Computed values

HSE gives a H interstitial paired with La incorporated on the Hf sublattice in ordered Hf0.5Zr0.5O2 in Pc, No. 7 (polar orthorhombic phase, Hf and Zr in alternate (001) planes, charge -1, spin 1/2, about C1 symmetry, nucleus: La with 8 O at 2.23 to 2.96 Å and 1 H at 2.46 Å, part of the defect, 3.43 Å from the atom with the most spin) (remark: hardly checked against measurements for such a metal; this charge is never the stable one; the isotropic part lacks core polarization) a ¹³⁹La Fermi contact hyperfine coupling of -8.18 MHz and an anisotropic HF constant b of ¹³⁹La (defined by A∥ = a + 2b) of 4.68 MHz.
PBE0-D3(BJ)//ωB97X-D3(BJ) predicts that the gas-phase abstraction Rh(C2H4)2(acac) + F → Rh(CH3C(O)CHC(CH2)O)(C2H4)2 + HF (acac: acetylacetonate) (remark: the same calculation in ωB97M-V missed its lab check on transition metals' reaction enthalpies) has an enthalpy change of the reaction at 298 K of -169.3 kJ/mol.